Simulation summary

When a 6-atom Sn cluster on bare TaC(100) (lowest flat-lying form) is calculated with r2SCAN+rVV10, the d_min(Sn-Sn) in the cluster is 3.20 angstrom, the shortest interatomic distance to C in the surface is 2.25 angstrom, the Q_Bader of the cluster is 0.96 e, the net Hirshfeld spin moment of the cluster is 0.0 μB and the adhesion energy of the cluster to the support, without cluster relaxation energy (positive = attractive) is 12.49 eV. We ran r2SCAN+rVV10 on Sn_3 cluster on 1L-WS2 (lowest flat-lying form) and found that its d_min(Sn-Sn) in the cluster is 3.01 angstrom, its shortest interatomic distance to S in the surface is 2.61 angstrom, its Q_Bader of the cluster is 0.50 e, its net Hirshfeld spin moment of the cluster is 0.0 μB and its adhesion energy of the cluster to the support, without cluster relaxation energy (positive = attractive) is 1.16 eV. When the Sn_3 cluster on α-cristobalite SiO2(101) (2.4 OSiMe3/nm², 2.4 OH/nm²) (lowest flat-lying form) is calculated with r2SCAN+rVV10 (remark: may include a change of the surface itself; the flat form isn't level), the d_min(Sn-Sn) in the cluster is 2.83 angstrom, the shortest interatomic distance to H in the surface is 3.37 angstrom, the Q_Bader of the cluster is 0.07 e, the net Hirshfeld spin moment of the cluster is 1.8 μB and the adhesion energy of the cluster to the support, without cluster relaxation energy (positive = attractive) is 0.27 eV. We ran r2SCAN+rVV10 on a 3-atom Sn cluster on monolayer MoSe2 (lowest heaped or upright form) and found that its d_min(Sn-Sn) in the cluster is 2.72 angstrom, its shortest interatomic distance to Se in the surface is 2.95 angstrom, its Q_Bader of the cluster is 0.32 e, its net Hirshfeld spin moment of the cluster is 0.0 μB and its adhesion energy of the cluster to the support, without cluster relaxation energy (positive = attractive) is 0.97 eV.